DFT results

Crystal, Space group, Theory, Magnetic moment per atom [Bohr magnetons per atom]
MnAl3Ge, "P21, no. 4", DFT-r2SCAN, 0.00
KSbO2, "C2/c, no. 15", r²SCAN+rVV10, 0.00
rutile SnO2, -, DFT-HSE06, 0.00
CrRuO4, "I41md, no. 109", r²SCAN+U, 0.00